When a (1 0 1) slab of silver indium gallium telluride (Ag₂InGaTe₄) (I-4) (top layer Ag, then Te, from the bulk band edges) is calculated with HSE06 hybrid DFT, the electron affinity (EA) is 4.23 eV. We ran HSE06 hybrid DFT on the (110) surface of AgMg2AlSe4 (I-42m) (ending in AgAlSe2 over Se, from the bulk band edges) and found that its electron affinity (EA) is 3.75 eV. When a (2 0 -1) slab of Ba₂Bi₂O₂S₃ (C2/m) (top layer S, then Bi, from the bulk band edges) is calculated with HSE06 hybrid DFT, the electron affinity (EA) is 3.01 eV. When the (100) surface of Ba2ZnTeO6 (Fm-3m) (ending in O over 2 Ba, from the bulk band edges) is calculated with r2SCAN meta-GGA, the electron affinity (EA) is 2.42 eV. When a (0 1 0) slab of barium iridium oxide (Ba₅Ir₂O₁₀) (C222₁) (top layer Ba (out of Ba₃Ir₂), then O, 4 O, Ba₂Ir₂ (out of Ba₃Ir₂) and 2 O, from the bulk band edges) is calculated with HSE06 hybrid DFT, the electron affinity (EA) is 2.58 eV. When a (1 0 2) slab of Be₂GeSiN₄ (I-4) (top layer Be₂GeSiN₄, then Be₂GeSiN₄, from the bulk band edges) is calculated with r2SCAN meta-GGA, the electron affinity (EA) is 2.78 eV. We ran HSE06 hybrid DFT on a (0 0 1) slab of calcium diazide (Fddd) (top layer half a layer of N, then Ca, from the bulk band edges) and found that its electron affinity (EA) is 3.41 eV. When a (1 0 -1) slab of Cr(BF₄)₂ (C2/c) (top layer F, then F and B, from the bulk band edges) is calculated with HSE06 hybrid DFT, the electron affinity (EA) is 3.84 eV. When a (1 0 0) slab of cubic titanium diphosphate (Pa-3) (top layer O, then P, from the bulk band edges) is calculated with r2SCAN meta-GGA, the electron affinity (EA) is 6.76 eV. We ran r²SCAN+U on a (1 0 0) slab of double perovskite Sr₂CoNbO₆ (Fm-3m) (top layer Sr₂O₂, then CoNbO₄, from the bulk band edges) and found that its electron affinity (EA) is 1.59 eV. When a (0 0 1) slab of Pr₃SbO₇ (Cmcm) (top layer 2 O, then PrSb, from the bulk band edges) is calculated with HSE06 hybrid DFT (remark: 4f levels left out), the electron affinity (EA) is 2.03 eV. When a (1 0 2) slab of CdSiN₂ (I-42d) (top layer N, then Cd₂Si₂N₂, from the bulk band edges) is calculated with HSE06 hybrid DFT, the electron affinity (EA) is 3.50 eV.